Computed values

crystal	symmetry	method	result
triclinic C₁₆H₁₅N₅O	P-1	r2SCAN+rVV10	principal component of the electric field gradient at the oxygen site -13.6 ×10²¹ V/m²; electric field gradient asymmetry η at the oxygen nucleus 0.33; O NQCC (absolute value) 8.44 MHz; highest nuclear quadrupole resonance frequency of oxygen 2.48 MHz
Ca2RhGe	Amm2	DFT (r2SCAN)	principal component of the electric field gradient at the rhodium site -4.36 ×10²¹ V/m²; electric field gradient asymmetry η at the rhodium nucleus 0.19; principal component of the electric field gradient at the germanium site 3.96 ×10²¹ V/m²; electric field gradient asymmetry η at the germanium nucleus 0.43; Ge NQCC (absolute value) 18.8 MHz; highest nuclear quadrupole resonance frequency of germanium 3.08 MHz
Cu3Mn4ThO12	Im-3	r2SCAN+U	principal component of the electric field gradient at the copper site -9.24 ×10²¹ V/m²; electric field gradient asymmetry η at the copper nucleus 0.29; Cu NQCC (absolute value) 49.1 MHz; highest nuclear quadrupole resonance frequency of copper 24.9 MHz; principal component of the electric field gradient at the manganese site -0.88 ×10²¹ V/m²; electric field gradient asymmetry η at the manganese nucleus 0.00
trigonal NaPdInF₆	P-31c	DFT (r2SCAN)	principal component of the electric field gradient at the sodium site 0.32 ×10²¹ V/m²; electric field gradient asymmetry η at the sodium nucleus 0.00; Na NQCC (absolute value) 0.802 MHz; highest nuclear quadrupole resonance frequency of sodium 0.401 MHz; principal component of the electric field gradient at the indium site 5.57 ×10²¹ V/m²; electric field gradient asymmetry η at the indium nucleus 0.00
hexagonal BaCaSn	P-62m	DFT (r2SCAN)	principal component of the electric field gradient at the barium site 11.9 ×10²¹ V/m²; electric field gradient asymmetry η at the barium nucleus 0.14; Ba NQCC (absolute value) 68.1 MHz; highest nuclear quadrupole resonance frequency of barium 34.2 MHz; principal component of the electric field gradient at the calcium site 1.30 ×10²¹ V/m²; electric field gradient asymmetry η at the calcium nucleus 0.02
monoclinic La₃Pd₄Al₂	C2/m	DFT (r2SCAN)	principal component of the electric field gradient at the aluminum site 2.49 ×10²¹ V/m²; electric field gradient asymmetry η at the aluminum nucleus 0.18; Al NQCC (absolute value) 8.82 MHz; highest nuclear quadrupole resonance frequency of aluminum 2.63 MHz
Y5SnS5	C2/m	r2SCAN+rVV10	principal component of the electric field gradient at the tin site 1.92 ×10²¹ V/m²; electric field gradient asymmetry η at the tin nucleus 0.84
orthorhombic Cs₃PbBi₂	Ibam	r2SCAN+rVV10	principal component of the electric field gradient at the lead site 3.37 ×10²¹ V/m²; electric field gradient asymmetry η at the lead nucleus 0.28; principal component of the electric field gradient at the bismuth site -70.3 ×10²¹ V/m²; electric field gradient asymmetry η at the bismuth nucleus 0.67; Bi NQCC (absolute value) 717 MHz; highest nuclear quadrupole resonance frequency of bismuth 115 MHz
triclinic C₇H₄CuN₄O₃	P-1	r2SCAN+rVV10	principal component of the electric field gradient at the copper site -18.5 ×10²¹ V/m²; electric field gradient asymmetry η at the copper nucleus 0.08; Cu NQCC (absolute value) 98.3 MHz; highest nuclear quadrupole resonance frequency of copper 49.2 MHz
trigonal LaYCo₂Ga₂	P-3m1	DFT (r2SCAN)	principal component of the electric field gradient at the cobalt site 6.88 ×10²¹ V/m²; electric field gradient asymmetry η at the cobalt nucleus 0.02; Co NQCC (absolute value) 69.8 MHz; highest nuclear quadrupole resonance frequency of cobalt 15.0 MHz; principal component of the electric field gradient at the gallium site 12.4 ×10²¹ V/m²; electric field gradient asymmetry η at the gallium nucleus 0.31
tetragonal LaPtAl₂Ge	I4mm	DFT (r2SCAN)	principal component of the electric field gradient at the lanthanum site 4.97 ×10²¹ V/m²; electric field gradient asymmetry η at the lanthanum nucleus 0.00; La NQCC (absolute value) 24.8 MHz; highest nuclear quadrupole resonance frequency of lanthanum 5.31 MHz; principal component of the electric field gradient at the aluminum site 3.53 ×10²¹ V/m²; electric field gradient asymmetry η at the aluminum nucleus 0.60
monoclinic SrMg₁₁Al	C2/m	DFT (r2SCAN)	principal component of the electric field gradient at the strontium site 1.48 ×10²¹ V/m²; electric field gradient asymmetry η at the strontium nucleus 0.25; Sr NQCC (absolute value) 10.9 MHz; highest nuclear quadrupole resonance frequency of strontium 1.80 MHz; principal component of the electric field gradient at the aluminum site -0.78 ×10²¹ V/m²; electric field gradient asymmetry η at the aluminum nucleus 0.23